DFT results

Ca$_{14}$Si$_{19}$ (calcium silicide) [R$\bar{3}$c] by r2SCAN → density of states at the Fermi energy 0.22 per eV per atom
Zr$_{5}$Al$_{3}$ intermetallic [P6$_{3}$/mcm] by r2SCAN → density of states at the Fermi energy 0.97 per eV per atom
KC8 [Fddd] by r2SCAN → density of states at the Fermi energy 0.20 per eV per atom
SrRh$_{2}$Al$_{5}$ intermetallic [Immm] by r2SCAN → density of states at the Fermi energy 0.43 per eV per atom
Ca$_{2}$MgNi$_{3}$As$_{4}$ (calcium magnesium nickel arsenide) [P$\bar{4}$m2] by r2SCAN → density of states at the Fermi energy 0.35 per eV per atom
Au$_{4}$Be$_{3}$ intermetallic [I4/mmm] by r2SCAN → density of states at the Fermi energy 0.21 per eV per atom
VMoC (vanadium molybdenum carbide) [P3m1] by r2SCAN → density of states at the Fermi energy 0.47 per eV per atom
CaIrIn$_{3}$Ga intermetallic [Pmma] by r2SCAN → density of states at the Fermi energy 0.19 per eV per atom